Computed values

r2SCAN predicts that interstitial hydrogen near the interface between amorphous Y₂O₃ and the underlying amorphous SiO₂ (depth 5.6 Å in amorphous Y₂O₃ measured from interface 2, bonds to 1 O and 1 Y in the +1 charge state and to 4 Y in the -2 state) (remark: one site in one model; its depth differs with its charge; the same calculation in HSE06 missed its lab check) has a transition level above valence band of amorphous Y2O3 (+1/-1) of 2.05 eV.